Simulation summary

Task: estimate the transition-state theory with Eckart tunneling on r²SCAN-D4//ωB97X-D3(BJ) result for the formation of Ta(CH3O)4(HCHO) and NH3 from Ta(CH3O)5 and NH2 via gas-phase abstraction (remark: not checked against measurements; overstated, as the saddle lies below the reactants).
Answer: decadic logarithm of the reaction rate constant in cm³ per molecule per second at 100 °C in the high-pressure limit -9.3, decadic logarithm of the reaction rate constant in cm³ per molecule per second at 200 °C in the high-pressure limit -9.4, decadic logarithm of the reaction rate constant in cm³ per molecule per second at 300 °C in the high-pressure limit -9.9 and decadic logarithm of the reaction rate constant in cm³ per molecule per second at 400 °C in the high-pressure limit -10.4

Task: estimate the r2SCAN meta-GGA result for nickel monoaluminide (NiAl) (Pm-3m, cubic) (pure shear stress on the (110) plane in the [1-10] direction) (remark: past the first instability in r2SCAN).
Answer: separation of the neighboring nickel atoms pulled apart most when sheared to 49% strain 3.828 Å, separation of the neighboring nickel atoms pulled apart most when sheared to 52.5% strain 3.898 Å, separation of the neighboring nickel atoms pulled apart most when sheared to 56% strain 3.969 Å, separation of the neighboring nickel atoms pulled apart most when sheared to 57.8% strain 4.005 Å and separation of the neighboring nickel atoms pulled apart most when sheared to 59.5% strain 4.042 Å

Task: estimate the r²SCAN+rVV10 result for polar Pca2₁ Hf0.5Zr0.5O2 containing Ho on 6.25% of cation sites together with compensating O-site vacancies on 1.56% of O sites (zero stress, one Hf15Zr15Ho2O63 SQS supercell, coherent switching path through the t-phase) (remark: this method missed its lab check; real films switch at far lower fields).
Answer: intrinsic coercive field from the maximum slope of the switching path, forward 10.7 MV/cm and intrinsic switching field from the maximum slope of the energy path, backward 8.4 MV/cm

Task: estimate the RPBE//rev-vdW-DF2 result for the reaction Ru(cymene)(tmm)* + O* → Ru(cyclo[C(C(CH3)2)CHCHC(CH3)CHCH])(tmm)* + OH* on Ru(0001) precovered with 5.0 O per nm² (1.59 nm² cell, cymene: p-cymene, tmm: trimethylenemethane).
Answer: E_a relative to separately adsorbed reactants 0.16 eV

Task: estimate the DD-PBE0 on HSE06 geometries result for F on O's site next to Sc on Zr's site in monoclinic ZrO2 (P21/c) (charge +1, spin 1/2, on the O site with 3 Zr at a mean 2.09 Å, about C1 symmetry, nucleus: O with 1 Sc at 2.16 Å and 2 Zr at 2.19 to 2.26 Å, with the most spin).
Answer: isotropic hyperfine interaction with the oxygen-17 nucleus -39.3 MHz, axial component of the ¹⁷O hyperfine tensor, (A∥ − A_iso)/2 -120 MHz, ¹⁷O quadrupolar coupling constant C_Q -14.5 MHz and site spin magnetisation (Voronoi-cell integration) 0.818 electrons

Task: estimate the HSE06 ΔSCF on r²SCAN geometries result for a Zn atom (neighbours O at 1.97, 1.98 and 2.12 Å; H at 1.63 Å; nearest metal Zn at 2.93 Å; 1.63 Å from the defect) at interstitial H (charge -1; as H on metal; nearest metals Zn at 1.6 Å, Zn at 1.7 Å, Zn at 2.8 Å, Zn at 3.1 Å and Zn at 3.2 Å) in amorphous InZnO_x (In/Zn = 1/3) (remark: not checked against measurements; a learned potential made the glass; usually not the lowest form at this charge; includes a lasting rearrangement of the glass; without the cell's charged background, about 0.2 eV higher per unit of positive charge).
Answer: ΔE_B(Zn 2p) with respect to the pristine-film Zn average 0.39 eV

Task: estimate the r²SCAN+rVV10 result for the reaction Ba* + 2 F* + 2 NH3(g) → Ba vacancy + BaF2(NH3)2(g) at a top Ba atom (originally bonded to 7 F) on BaF2(111) facet (surface unit cell of 1.48 nm²) (remark: not checked against measurements).
Answer: ΔE_overall per atom removed 4.63 eV

Q: What does HSE06 hybrid DFT give for interstitial H near the interface of amorphous Al2O3 on ZnO(11-20) (host a-Al2O3, depth from interface 2: 4.2 Å, bonded neighbors: 1 O at q = +1, 1 Al at q = -1) (remark: one site in one model)?
A: The total spin moment in charge state +1 is 0.00 Bohr magnetons, the minimum bond length at the H atom (H–O bond), charge state +1 is 0.976 Å and the Q(H) from IAO analysis, charge state +1 is 0.40 e.

Q: What does PBEsol ΔSCF on HSE06+D3(BJ) geometries give for an added F atom (bonded to 2 Hf at 2.08 to 2.13 Å with an angle of 105°; 1.4 Å into the amorphous HfO2 from the interface) at an O dangling bond (backed by two Hf) with F in place of the O (charge 0; 1.4 Å into the amorphous HfO2 from the interface) in a stack of monolayer WSe2 capped with amorphous HfO2 (remark: atoms' shifts narrowly missed their lab check; one small model of the interface)?
A: The F 1s BE with respect to the VBM of monolayer WSe2 (calibrated to one measured peak) is 685.04 eV.

Task: estimate the HSE06 ΔSCF on r²SCAN geometries result for an O atom (neighbours Ga at 1.89 Å (which has 4 O), In at 2.21 Å (4 O), In at 2.30 Å (6 O), In at 2.35 Å (4 O); 2.48 Å from the defect) at an O vacancy holding two H (charge 0; as two H on metals; the missing O was bonded to 1 In and 2 Ga; nearest metals Ga at 2.0 Å, In at 2.1 Å, Ga at 2.5 Å, In at 3.0 Å and Ga at 3.4 Å) in amorphous In-Ga-Zn-O (In:Ga:Zn = 2:3:1) (remark: not checked against measurements; a learned potential made the glass).
Answer: ΔE_B(O 1s) with respect to the pristine-film O average 0.04 eV

Task: estimate the r2SCAN meta-GGA result for P substituting for Si at the (114)[1-10] symmetric tilt grain boundary in C11b WSi2 (substituting for Si 0.2 Å from the boundary plane, one solute atom per 0.82 nm²) (remark: not checked against measurements).
Answer: segregation energy from substitutional solution in the WSi2 bulk (negative when the solute is bound) -0.43 eV

Task: estimate the r2SCAN meta-GGA result for an O atom (bonded to 1 In and 3 Zn; 3.92 Å from the defect) at an O vacancy (charge 0; the missing O was bonded to 1 In and 3 Zn; nearest metals Zn at 1.7 Å, Zn at 1.9 Å, Zn at 2.0 Å, In at 2.6 Å and Zn at 3.1 Å) in amorphous InZnO_x (In/Zn = 1/5) (remark: not checked against measurements; a learned potential made the glass; it may ionize in a larger cell; with the core hole its sign may differ).
Answer: O 1s binding energy shift in the initial-state approximation, relative to the O mean in the pristine film -0.10 eV and initial-state contribution to the O 1s binding energy shift, referenced to the same atom with no defect present -0.17 eV

Task: estimate the PBEsol on r²SCAN geometries result for H on O's site (1.0 Å outside the electrode's outer plane; nearest its centre are H at 0.0 Å, Mo at 1.9 Å and Mo at 2.0 Å) in a stack of amorphous Al2O3 between Mo(110) electrodes with 6.2 more O per nm² (remark: atoms' shifts narrowly missed their lab check; one small model of the interface; the stack has a lower, rebuilt form).
Answer: initial-state O 1s BE shift due to the defect for the atom with the higher of 2 distinct values 2.8 Å from its center 0.29 eV, initial-state O 1s BE with the defect minus that without it, for one atom 2.9 Å from the defect center 0.09 eV, initial-state O 1s BE with the defect minus that without it, for one atom 3.0 Å from the defect center -0.02 eV, initial-state O 1s BE with the defect minus that without it, for one atom 3.1 Å from the defect center 0.13 eV, initial-state Mo 3d BE with the defect minus that without it, for one atom 3.2 Å from the defect center 0.07 eV and initial-state Al 2p BE with the defect minus that without it, for one atom 3.3 Å from the defect center -0.03 eV

Task: estimate the HSE06 hybrid DFT result for nitrogen in an interstitial position (N(i)) in ordered Hf0.5Zr0.5O2 (Pc, monoclinic) (spin magnetic moments of 0 and 1 μB in charge states -1 and -2, respectively) (remark: one charge is never the lowest (negative U); from an extrapolated curve; such values missed their lab check).
Answer: relaxation energy in charge state -2, from the equilibrium geometry of charge state -1 3.18 eV and Huang–Rhys factor in charge state -2, starting from the geometry of charge state -1 69

Q: What does r²SCAN+rVV10 give for an O atom (in HO2; bonded to H and O; donating an H bond to O) of reacted O3 (split into OH (with H from the slab, on Si) and HO2 (with H from the slab, on Si)) on α-cristobalite SiO2(101), 4.9 Si-H nm⁻² (surface coverage 0.61 nm⁻²) (remark: other products may be lower)?
A: The O–H bond length is 0.97 Å, the oxygen–oxygen bond length is 1.47 Å, the donated H-bond length (H···O) is 2.03 Å and the vertical distance above the highest heavy atom of the adsorbate-free surface is 1.3 Å.

Q: What does binary-encounter-Bethe (BEB) theory on Hartree-Fock orbitals with an ωB97M-V threshold give for gaseous InH2(NMe3) (name: dihydrido(trimethylamine)indium) (remark: this method missed its lab check)?
A: The peak electron-impact total ionization cross section (TICS) is 15.3 Å².

Q: What does G0W0@ωB97X-D3(BJ)//ωB97X-D3(BJ) give for gaseous SnH2(tBu) (name: (tert-butyl)dihydridotin) (remark: not checked against measurements)?
A: The E_B of occupied level 1 (numbered from the HOMO, degenerate levels grouped) is 7.8 eV, the E_B of occupied level 2 (numbered from the HOMO, degenerate levels grouped) is 9.4 eV, the E_B of occupied level 3 (numbered from the HOMO, degenerate levels grouped) is 9.8 eV, the E_B of occupied level 4 (numbered from the HOMO, degenerate levels grouped) is 11.1 eV, the E_B of occupied level 5 (numbered from the HOMO, degenerate levels grouped) is 11.4 eV and the E_B of occupied level 6 (numbered from the HOMO, degenerate levels grouped) is 12.0 eV.

Task: estimate the DD-r²SCAN result for the nitrogen–hydrogen complex (N(O)–H(i)) in IGZO (InGaZnO4) (P2/m, monoclinic) (with an ordered cation distribution, O site with local environment 2 Ga + 2 Zn, mean neighbour distance 2.03 Å, net spin moment 1 μB when the charge is +3 and 0 μB when it is +2, in a metastable geometry when it is +2) (remark: one charge is never the lowest (negative U); the pair isn't bound at some charges).
Answer: total mass-weighted distortion ΔQ (+3/+2) 4.00 amu^½ Å and largest shift in atomic position between the relaxed +3 and +2 charge states 0.31 Å

Q: What does r2SCAN meta-GGA give for Ru-site W at the commensurate RuAl(110)/3C-SiC(111) heterointerface, Si-terminated on the SiC side (solute at the most open of the Ru sites, 1.64 nm² of interface per solute, matching 13:20 surface unit cells, rotated 16.1°, SiC at 0.8% and -1.3% strain) (remark: not checked against measurements; an idealized interface, with no sites tried inside the SiC; the host has moments that may be an artifact)?
A: The segregation energy from substitutional solution in the RuAl bulk (negative when the solute is bound) is 0.05 eV.

Task: estimate the r2SCAN meta-GGA result for P substituting for Cu at the Σ5 (210)[001] symmetric tilt grain boundary in fcc Cu (one P atom per 0.14 nm² of boundary, pulled along its normal at 0 K with the lateral lattice held, 30-site bicrystal 3.6 Å across at its narrowest with boundaries 12 Å apart) (remark: not checked against measurements).
Answer: ideal tensile strength change Δσ_max/σ_max(clean GB) -29.6 %

Q: What does r2SCAN meta-GGA give for an extra Sb atom in amorphous W2C (relaxed from the largest voids, mean over sites) (remark: this method missed its lab check; a learned potential made the glass; other atoms move most in some hops; single hops understate the barrier to diffusion)?
A: The energy barrier of the most facile single hop is 2.40 eV.

Q: What does LDA on r²SCAN+rVV10 geometries give for tetragonal P4mm PbTiO3 (001) grown on a SrO-terminated SrRuO3(001) bottom electrode and capped with a Pt(001) top electrode, in short circuit (slab of 17 cation planes, TiO2-terminated, cubic perovskite SrRuO3 and fcc Pt strained to fit the film, sharp single-domain model, P directed toward the bottom interface after spontaneous reversal of the starting upward P) (remark: the same calculation in HSE06 missed its lab check; carriers spilled into the film in r2SCAN+rVV10, so barriers and fields reflect a pinned band edge, not the interface)?
A: The φ_Bn at the interface where P points from the electrode into the film is 0.54 eV, the electron injection barrier at the electrode to which the polarization points is -0.30 eV, the hole Schottky barrier height with polarization pointing away from the interface is 1.05 eV and the hole barrier height for polarization directed toward the interface is 1.89 eV.

Task: estimate the r²SCAN-D4/SMD//B3LYP-D4 result for the oxidative attack of H2O2 together with HCl on the Si–Si bond of the silicon model cluster SiH2F-SiH3 in water (3 additional explicit water molecules, 1 M preassociated etchant, single-step oxidation) (remark: this method missed its lab check).
Answer: Δ‡G at 25 °C (greatest increase from the reactants or any preceding local minimum) 55.8 kJ mol⁻¹ and log₁₀(k_TST/s⁻¹) per bond (25 °C, [preassociated etchant] = 1 M) 3.0

Q: What does scalar-relativistic r²SCAN give for the Ta–Hg pair (neutral atoms, isolated) (CM-frame energies, classical scattering off the repulsive wall of the lowest electronic state found) (remark: not checked against measurements)?
A: The transport cross-section σ_tr at E = 100 eV is 5.66 Å², the transport cross-section σ_tr at E = 300 eV is 3.73 Å², the transport cross-section σ_tr at E = 1000 eV is 2.23 Å² and the transport cross-section σ_tr at E = 3000 eV is 1.31 Å².

Q: What does LAK on r²SCAN geometries give for a Zn atom (bonded to 4 O; 3.84 Å from the defect) at interstitial H (charge +1; as a hydroxyl; nearest metals Zn at 2.3 Å, Zn at 2.4 Å, Zn at 2.4 Å, Ga at 2.6 Å and Zn at 3.1 Å) in amorphous Ga-Zn oxide (Ga:Zn = 1:5) (remark: such values missed their lab check; a learned potential made the glass; includes a lasting rearrangement of the glass)?
A: The ⁶⁷Zn quadrupole coupling constant (C_Q) is 17.9 MHz.

Q: What does GGA-PBEsol give for perovskite BaTiO3 with 1 Mg and 1 W both substituting for Ti per 8 formula units (most stable ordering identified (Cm), optimized at zero stress) (remark: not checked against measurements)?
A: The minimum Γ-point optical phonon wavenumber (40-atom cell, without LO/TO splitting) is 84 1/cm and the max. optical phonon freq. at Γ (40-atom cell, no NAC) is 823 1/cm.

Q: What does HISS give for a palladium dopant on an indium site (Pd(In)) in cubic indium oxide (6-coordinate In site, mean In–O bond length 2.18 Å, spin-only moments 0 μB (charge +1) and 1 μB (charge 0)) (remark: the host also self-traps holes; such values missed their lab check)?
A: The vertical optical emission energy, defect to valence band, charge 0 before capture is 1.13 eV.

Q: What does LAK on r²SCAN geometries give for an In atom (bonded to 5 O; 3.95 Å from the defect) at interstitial H (charge -1; as H on metal; nearest metals Zn at 1.7 Å, In at 2.1 Å, In at 3.0 Å, Zn at 3.3 Å and In at 3.9 Å) in amorphous In-Zn oxide (In:Zn = 2:1) (remark: such values missed their lab check, which had only other elements; a learned potential made the glass; usually not the lowest form at this charge)?
A: The ¹¹⁵In nuclear quadrupole coupling constant (C_Q) is 171 MHz.

Q: What does GGA-PBEsol give for the band of the scissor of NH2 bonded to two Hf (3 modes per cell) at the reacting site before the step N-H* + HfCl4 → N-HfCl3* + HCl on monoclinic HfO2(001) after amination, bearing bridging NH2 at 3.8 nm⁻² and bridging OH at 3.8 nm⁻² (1.1 nm² supercell) (remark: not checked against measurements)?
A: The IR intensity per cell with the field normal to the surface is 67 km/mol.

Task: estimate the r²SCAN+rVV10 result for one O2 molecule on free-standing monolayer 1H-MoS2 with a through-sheet S divacancy formed by the nearest top and bottom S vacancies (in a dissociated chemisorbed configuration) (remark: one such state, which may not be the lowest).
Answer: magnetic moment from the integrated net spin density 0.00 Bohr magnetons

Q: What does harmonic transition-state theory on rev-vdW-DF2 give for the reaction NH2* → NH* + H* on Ir(111) precovered with 7.8 NH per nm² (1.03 nm² surface supercell) (remark: this method missed its lab check on clean surfaces' barriers; the layer has a lower arrangement that the search missed; the barrier may be far too high, as the path may not begin at the reactant's lowest pose; the barrier may be too low, as DFT didn't follow the whole path)?
A: The log10 of the forward rate constant in s⁻¹ at 200 °C is -3.3, the log10 of the forward rate constant in s⁻¹ at 300 °C is -0.6, the log10 of the forward rate constant in s⁻¹ at 400 °C is 1.3 and the base-10 logarithm of the per-site reverse rate constant in s⁻¹ at 300 °C and unit coverages is 2.8.

Task: estimate the HSE06 hybrid DFT result for an O vacancy with added 2 F near the interface of monoclinic HfO2(001) on amorphous SiO2 (0.8 Å into the monoclinic HfO2 from interface 2) (remark: one site in one model; a lower state of another sort isn't counted; not checked against measurements).
Answer: binding energy (positive if bound) relative to 2 free F atoms (Fermi level at the VBM of monoclinic HfO2) 4.86 eV and binding energy (positive if bound) relative to 2 free F atoms (Fermi level at mid-gap of monoclinic HfO2) 10.54 eV